## bcc Ta, (001) biaxial strain, ε = +0.75%
optB88-vdW results
theoretical VBM–CBM gap: 0.00 eV
experimental value: unstrained Ta (Im-3m): band gap = 0 eV (a metal, no gap)

## antifluorite Rb2S in #225, P = 6 GPa
GGA-PBEsol results
theoretical VBM–CBM gap: 2.42 eV

## AlBNAs in R3m, -1% uniaxial strain along [0001]
HSE results
theoretical VBM–CBM gap: 1.06 eV

## cubic BaF2 in #225
GGA-PBEsol results
theoretical VBM–CBM gap: 6.83 eV
experimental value: band gap = 10.6 eV